DFT results

* 3C-silicon carbide (F-43m), W_Si, net charge +2 e: PBEsol (partly with r2SCAN force constants) + T-matrix (remark: not checked against measurements; the defect's scattering is probably a little low; a charged defect's resonance can depend on the cell's size; from a small supercell, whose images affect the defect strongly) frequency of the lowest phonon-scattering resonance, sharp or broad, determined from scattering phase shifts 4.0 THz